Calculated properties

When BCoLiO3 in P-1, no. 2 is calculated with r2SCAN+U shifted to the HSE06 gap, the RI at 589 nm (12° from the c axis) is 1.70, the index of refraction at 26° to the b-axis for a wavelength of 589 nm is 1.76 and the refractive index n at 22° from [100] (λ = 589 nm) is 1.77.